Computed values

According to MACE-MPA-0 (machine-learned potential), Pb2SSe (space group P21/m) has a formation energy from the elements of -0.6 eV atom⁻¹.
According to GFN1-xTB (tight binding), gallium monophosphide (space group R-3m) has a bulk modulus K of 59 GPa. In experiments on GaP (F-43m), the bulk modulus is 88 GPa (293 K).